DFT results

Within r²SCAN+rVV10, m-ZrO2 (space group P21/c) with substitutional Sc at 6.25% of cation sites and H at 3.12% of anion sites (stress-free, one quasi-random Zr30Sc2O62H2 cell) is found to have a mean Bader charge of Sc of 2.11 e, a mean Bader charge of Zr of 2.68 e, a mean Bader charge of O of -1.34 e and a mean Bader charge of H of -0.63 e.
Sc/P co-substituted Pca2₁ Hf0.5Zr0.5O2 (Sc on 9.38% of cation sites, P on 9.38% of cation sites) (stress-free, one quasi-random Hf13Zr13Sc3P3O64 cell) was studied in r²SCAN+rVV10, where its mean Bader charge of Sc equals 2.13 e, its mean Bader charge of Hf equals 2.72 e, its mean Bader charge of Zr equals 2.69 e, its mean Bader charge of P equals 3.81 e and its mean Bader charge of O equals -1.38 e.
polar orthorhombic (Pca21) HfO2 with Sc on 6.25% of the cation sites and P on 6.25% of the cation sites (stress-free, one quasi-random Hf28Sc2P2O64 cell) was studied in r²SCAN+rVV10, where its mean Bader charge of Sc equals 2.13 e, its mean Bader charge of Hf equals 2.73 e, its mean Bader charge of P equals 3.79 e and its mean Bader charge of O equals -1.38 e.
HfO2 (polar orthorhombic Pca2₁) doped with Sc on 12.5% of the cation sublattice and charge-balanced by vacancies on 3.12% of O sites (clamped to the polar phase's (111) plane at 0% biaxial strain, in its own lowest orientation, one quasi-random Hf28Sc4O62 cell) was studied in r²SCAN+rVV10, where its mean Bader charge of Sc equals 2.12 e, its mean Bader charge of Hf equals 2.72 e and its mean Bader charge of O equals -1.37 e.
Within r²SCAN+rVV10, Sc-doped monoclinic ZrO2 (P21/c) with Sc on 12.5% of cation sites and charge-compensating vacancies on 3.12% of O sites (clamped to the polar phase's (111) plane at +2% biaxial strain, in its own lowest orientation, one quasi-random Zr28Sc4O62 cell) is found to have a mean Bader charge of Sc of 2.11 e, a mean Bader charge of Zr of 2.67 e and a mean Bader charge of O of -1.34 e.